Simulation summary

Within GGA-PBEsol, a single Co adatom on the Cu(111) surface alloy with 25 at.% Mg in the outermost layer (remark: not checked against measurements; the added element's arrangement is assumed) is found to have a hopping diffusion barrier in the easiest direction of 0.829 eV and a barrier for exchange with a surface atom of 0.873 eV.
an isolated Co adatom on Mo(110) under 1.5% biaxial tensile strain was studied in GGA-PBEsol (remark: not checked against measurements; functionals disagree on its spin), where its hopping diffusion barrier in the easiest direction equals 0.525 eV.
a single lead atom on the (100) face of rhodium was studied in GGA-PBEsol (remark: the same calculation in r2SCAN+rVV10 missed its lab check on barriers), where its hopping diffusion barrier in the easiest direction equals 0.556 eV.
a single W adatom on the Al(111) surface alloy with 25 at.% Mn in the outermost layer was studied in RPBE (remark: not checked against measurements; the search for paths was incomplete; a lower site may have been missed; the adatom is metastable, as it's lower once it enters or rearranges the surface; the adatom is partly embedded, or the surface buckles under it; the added element's arrangement is assumed), where its hopping diffusion barrier in the easiest direction equals 2.525 eV and its barrier for exchange with a surface atom equals 0.306 eV.